{"compound": "Cd3SSeTe", "space_group": "Cc", "system": "(010) surface, 7.5 Å film", "method": "DFT-PBEsol", "electron affinity [eV]": 4.20}
{"compound": "Bi2Te3", "system": "neutral Te vacancy (site 3 of 3) in a sheet, 30-atom cell", "method": "DFT-HSE06", "electron affinity [eV]": 4.01}
{"compound": "rhombohedral gold aluminum sulfide (AuAlS2)", "space_group": "R-3m", "system": "(11-20) facet, slab thickness = 12.3 Å", "method": "DFT-PBEsol", "electron affinity [eV]": 4.24}
{"compound": "triclinic barium selenide (Ba2Se3)", "space_group": "P-1", "system": "(0 1 0) facet, slab thickness = 4.9 Å", "method": "DFT-PBEsol", "electron affinity [eV]": 2.13}